Task: estimate the r2SCAN meta-GGA result for tetragonal CaScS$_{2}$F (P4/nmm, #129).
Answer: ε$_{inf}$ 5.29, lattice contribution to the permittivity ε$_{latt}$ 12.3, refractive index (RI) 2.30, linear birefringence 0.136, reflectivity below the band gap 0.155 and α$_{e}$ 13.0 Å³ per formula unit

Q: What does r2SCAN meta-GGA give for marcasite-type RuN$_{2}$?
A: The 1D u$_{rms}$(Ru) at 298 K is 0.051 Å and the 1D u$_{rms}$(N) at 298 K is 0.060 Å.

Task: estimate the r2SCAN+rVV10 result for rhombohedral Na$_{3}$Tl$_{3}$GeI$_{8}$ (R-3m, #166).
Answer: 1D u$_{rms}$(Na) at 298 K 0.189 Å, 1D u$_{rms}$(Tl) at 298 K 0.194 Å, 1D u$_{rms}$(Ge) at 298 K 0.164 Å and 1D u$_{rms}$(I) at 298 K 0.172 Å

Q: What does r2SCAN meta-GGA give for orthorhombic Sc$_{3}$Se$_{4}$ (Cmmm, #65)?
A: The a-axis resistivity at 300 K is 29 μΩ·cm, the electrical resistivity along the b axis at 300 K is 27 μΩ·cm and the resistivity ρ$_{c}$ at T = 300 K is 28 μΩ·cm.

Q: What does r2SCAN with spin–orbit coupling give for positive charge carriers (holes) in tetragonal Sr$_{4}$SbPO (I4mm, #107)?
A: The thermoelectric power (TEP) at 900 K with doping of 1e+18 per cubic centimetre is 640 μV/K, the thermoelectric power (TEP) at 900 K with doping of 1e+19 per cubic centimetre is 443 μV/K, the thermoelectric power (TEP) at 900 K with doping of 1e+20 per cubic centimetre is 253 μV/K and the thermoelectric power (TEP) at 900 K with doping of 1e+21 per cubic centimetre is 105 μV/K.

Q: What does HSE06 with spin–orbit coupling give for positive charge carriers (holes) in tetragonal Na$_{2}$PdH$_{2}$ (I4/mmm, #139)?
A: The thermoelectric power (TEP) at 300 K with doping of 1e+18 per cubic centimetre is -31 μV/K, the thermoelectric power (TEP) at 300 K with doping of 1e+19 per cubic centimetre is -31 μV/K, the thermoelectric power (TEP) at 300 K with doping of 1e+20 per cubic centimetre is -27 μV/K and the thermoelectric power (TEP) at 300 K with doping of 1e+21 per cubic centimetre is 13 μV/K.

Q: What does r2SCAN+U and HSE06 give for triclinic Mg$_{2}$InWO$_{6}$ (P1, #1) (remark: signs depend on the cell's orientation)?
A: The piezoelectric strain coefficient d$_{11}$ is 0.0 pC/N, the piezoelectric strain coefficient d$_{12}$ is 1.7 pC/N, the piezoelectric strain coefficient d$_{13}$ is 0.0 pC/N, the piezoelectric strain coefficient d$_{14}$ is -0.6 pC/N, the piezoelectric strain coefficient d$_{15}$ is 6.8 pC/N and the piezoelectric strain coefficient d$_{16}$ is -4.8 pC/N.

Q: What does r2SCAN with spin–orbit coupling give for positive charge carriers (holes) in orthorhombic CaSn$_{4}$Te$_{5}$ (Immm, #71) (remark: The undoped crystal's own electrons and holes change the coefficient by 10 μV/K or more up to 10¹⁸ per cm³ at 600 K and up to 10¹⁹ at 900 K, and the second set's often at heavier doping and lower temperature too. Those values hang on the gap, and on giving electrons and holes the same relaxation time. r2SCAN usually makes a gap too narrow. HSE06 gives these bands a gap of 0.40 eV)?
A: The largest ratio of power factor to scattering time at 300 K is 16 ×10¹⁰ W/(m K² s), the largest ratio of power factor to scattering time at 600 K is 42 ×10¹⁰ W/(m K² s) and the largest ratio of power factor to scattering time at 900 K is 67 ×10¹⁰ W/(m K² s).

Q: What does HSE06 with spin–orbit coupling give for positive charge carriers (holes) in monoclinic AgAuTe (C2/m, #12)?
A: The thermoelectric power (TEP) at 300 K with doping of 1e+18 per cubic centimetre is 5 μV/K, the thermoelectric power (TEP) at 300 K with doping of 1e+19 per cubic centimetre is 5 μV/K, the thermoelectric power (TEP) at 300 K with doping of 1e+20 per cubic centimetre is 6 μV/K and the thermoelectric power (TEP) at 300 K with doping of 1e+21 per cubic centimetre is 14 μV/K.

Q: What does r2SCAN meta-GGA give for tetragonal Cu$_{4}$O$_{3}$ (I4$_{1}$/amd, #141)?
A: The 1D u$_{rms}$(Cu) at 0 K is 0.047 Å and the 1D u$_{rms}$(O) at 0 K is 0.055 Å.

Task: estimate the r2SCAN+rVV10 result for orthorhombic Ca$_{2}$GaSbSe$_{5}$ (Cmc2$_{1}$, #36).
Answer: centroid of the Ca-projected phonon DOS 139 cm⁻¹, centroid of the Ga-projected phonon DOS 177 cm⁻¹, centroid of the Sb-projected phonon DOS 109 cm⁻¹ and centroid of the Se-projected phonon DOS 129 cm⁻¹

Q: What does r2SCAN+rVV10 give for K3As2Br9 (P63/m) (remark: has imaginary modes; without LO-TO splitting)?
A: The highest-frequency Γ mode without LO–TO splitting is 246 cm⁻¹.

Task: estimate the r2SCAN meta-GGA result for PtSiS (Pca21) (remark: without LO-TO splitting).
Answer: highest-frequency Γ mode without LO–TO splitting 452 cm⁻¹

Task: estimate the r2SCAN meta-GGA result for tetragonal La$_{2}$Ag$_{2}$O$_{2}$TeSe (P4mm, #99).
Answer: peak center of the strongest Raman line 74 cm⁻¹, area % of the strongest Raman peak 41, Raman efficiency of the strongest peak 960 ×10⁻⁹ per cm per sr, summed Raman efficiency ΣS_i (all peaks) 2400 ×10⁻⁹ per cm per sr and mean ε$_{∞}$ 7.10

Task: estimate the r2SCAN meta-GGA result for orthorhombic BaAuSeF (Cmme, #67).
Answer: 1D u$_{rms}$(Ba) at 0 K 0.040 Å, 1D u$_{rms}$(Au) at 0 K 0.043 Å, 1D u$_{rms}$(Se) at 0 K 0.045 Å and 1D u$_{rms}$(F) at 0 K 0.067 Å

Q: What does r2SCAN with spin–orbit coupling give for positive charge carriers (holes) in tetragonal PbTiO$_{4}$ (I4$_{1}$md, #109)?
A: The thermoelectric power (TEP) at 900 K with doping of 1e+18 per cubic centimetre is 734 μV/K, the thermoelectric power (TEP) at 900 K with doping of 1e+19 per cubic centimetre is 537 μV/K, the thermoelectric power (TEP) at 900 K with doping of 1e+20 per cubic centimetre is 341 μV/K and the thermoelectric power (TEP) at 900 K with doping of 1e+21 per cubic centimetre is 166 μV/K.

Q: What does r2SCAN meta-GGA give for the S(2p) photoemission peak of Chevrel-phase Mo$_{3}$S$_{4}$ (reference: 2H-TaS2, in space group 194)?
A: The XPS binding energy referenced to E$_{F}$ is 161.44 eV, the core-level binding energy shift is 0.63 eV, the initial-state contribution to the core-level shift is 0.76 eV and the screening contribution to the core-level shift is -0.13 eV.

Task: estimate the r2SCAN meta-GGA result for orthorhombic Ca$_{2}$AlRhO$_{5}$ (Cmc2$_{1}$, #36).
Answer: max. thickness-shear k² 13.7 %, largest thin-film piezoelectric coefficient e$_{31}$,f 1.45 C/m2 and energy harvesting figure of merit in the optimum orientation 15.8 GPa

Q: What does HSE06 hybrid DFT give for the Y(3d5/2) photoemission peak of AlB2-type YSi$_{2}$?
A: The XPS binding energy referenced to E$_{F}$ is 155.29 eV.

Q: What does r2SCAN meta-GGA give for hexagonal W$_{2}$N (P6$_{3}$/mmc, #194)?
A: The centroid of the W-projected phonon DOS is 164 cm⁻¹ and the centroid of the N-projected phonon DOS is 527 cm⁻¹.

Task: estimate the r2SCAN meta-GGA result for triclinic BaYMgNbO$_{6}$ (P1, #1).
Answer: highest longitudinal piezoelectric constant e 1.24 C/m2, maximum longitudinal piezoelectric strain coefficient 7.5 pC/N, maximum shear piezoelectric coefficient d 9.5 pC/N, hydrostatic piezoelectric strain coefficient (magnitude) 4.9 pC/N, longitudinal piezoelectric g constant maximised over direction 38.8 mV m/N and maximum thickness-mode electromechanical coupling coefficient k_t² 3.8 %

Q: What does r2SCAN meta-GGA give for tetragonal Nb$_{2}$RuPdSn$_{2}$ (I-42d, #122)?
A: The maximum Pockels coefficient r$_{max}$ is 2.87 pm/V, the maximum electro-optic figure of merit n³r is 337 pm/V and the largest electro-optic n³r normalised to the permittivity along the field is 9.63 pm/V.

Q: What does r2SCAN meta-GGA give for monoclinic RbBS$_{3}$ (P2$_{1}$/c, #14)?
A: The ε$_{inf}$ is 3.72, the lattice contribution to the permittivity ε$_{latt}$ is 3.33, the refractive index (RI) is 1.93, the linear birefringence is 0.333, the reflectivity below the band gap is 0.101 and the α$_{e}$ is 13.6 Å³ per formula unit.

Q: What does HSE06 with spin–orbit coupling give for electrons as charge carriers in orthorhombic Ba$_{2}$TiSe$_{3}$S (Immm, #71)?
A: The thermoelectric power (TEP) at 600 K with doping of 1e+18 per cubic centimetre is -241 μV/K, the thermoelectric power (TEP) at 600 K with doping of 1e+19 per cubic centimetre is -277 μV/K and the thermoelectric power (TEP) at 600 K with doping of 1e+20 per cubic centimetre is -99 μV/K.

Q: What does HSE06 with spin–orbit coupling give for electrons as charge carriers in triclinic RbZnBP$_{2}$O$_{8}$ (P-1, #2)?
A: The largest ratio of power factor to scattering time at 300 K is 3.1 ×10¹⁰ W/(m K² s), the largest ratio of power factor to scattering time at 600 K is 8.5 ×10¹⁰ W/(m K² s) and the largest ratio of power factor to scattering time at 900 K is 15 ×10¹⁰ W/(m K² s).

Task: estimate the HSE06 with spin–orbit coupling result for triclinic SiAsS (P-1, #2).
Answer: intrinsic conductivity normalised by the scattering time τ along the axis of highest σ at 900 K 7.4e-05 ×10¹⁸ per Ω m s, electrical conductivity divided by relaxation time (undoped, second-best conducting axis, 900 K) 4.4e-05 ×10¹⁸ per Ω m s and undoped conductivity-to-relaxation-time ratio in the third most conductive principal direction at 900 K 3.5e-05 ×10¹⁸ per Ω m s

Task: estimate the HSE06 hybrid DFT result for tetragonal CaFeSnF$_{6}$ (P4$_{2}$nm, #102).
Answer: ε$_{inf}$ 2.50, refractive index (RI) 1.58, linear birefringence 0.021, reflectivity below the band gap 0.051 and α$_{e}$ 11.3 Å³ per formula unit

Q: What does HSE06 with spin–orbit coupling give for electrons as charge carriers in rhombohedral MgCdTe$_{2}$ (R3m, #160)?
A: The thermoelectric power (TEP) at 300 K with doping of 1e+18 per cubic centimetre is -246 μV/K, the thermoelectric power (TEP) at 300 K with doping of 1e+19 per cubic centimetre is -89 μV/K and the thermoelectric power (TEP) at 300 K with doping of 1e+20 per cubic centimetre is -24 μV/K.

Q: What does r2SCAN+U give for monoclinic SrZnCo$_{2}$F$_{8}$ (P2/m, #10) (remark: has imaginary modes)?
A: The largest imaginary phonon frequency is -32 cm⁻¹, the maximum phonon frequency is 529 cm⁻¹ and the highest Γ-point LO phonon wavenumber is 529 cm⁻¹.

Q: What does HSE06 hybrid DFT give for cubic Cs$_{3}$Re$_{3}$S$_{4}$I$_{4}$ (Fm-3m, #225)?
A: The ε$_{inf}$ is 3.88, the refractive index (RI) is 1.97, the linear birefringence is 0.000, the reflectivity below the band gap is 0.106 and the α$_{e}$ is 57.6 Å³ per formula unit.

Task: estimate the r2SCAN with spin–orbit coupling result for positive charge carriers (holes) in orthorhombic K$_{2}$P$_{3}$ (Fmmm, #69) (remark: The undoped crystal's own electrons and holes change the coefficient by 10 μV/K or more up to 10¹⁸ per cm³ at 900 K, and the second set's often at heavier doping and lower temperature too. Those values hang on the gap, and on giving electrons and holes the same relaxation time. r2SCAN usually makes a gap too narrow. HSE06 gives these bands a gap of 1.28 eV).
Answer: thermoelectric power (TEP) at 600 K with doping of 1e+18 per cubic centimetre 574 μV/K, thermoelectric power (TEP) at 600 K with doping of 1e+19 per cubic centimetre 377 μV/K, thermoelectric power (TEP) at 600 K with doping of 1e+20 per cubic centimetre 192 μV/K and thermoelectric power (TEP) at 600 K with doping of 1e+21 per cubic centimetre 56 μV/K

Q: What does r2SCAN and r2SCAN+rVV10 give for orthorhombic Au$_{2}$(SeO$_{3}$)$_{2}$(SeO$_{4}$) (Cmc2$_{1}$, #36)?
A: The highest polar LO phonon frequency is 968 cm⁻¹.